Simulation summary

| crystal | symmetry | system | theory | calculated minimum direct band gap [eV] |
|---|---|---|---|---|
| GeSi2 | P3m1 | -2% uniaxial strain along [0001] | GW (G₀W₀@PBE) | 1.407 |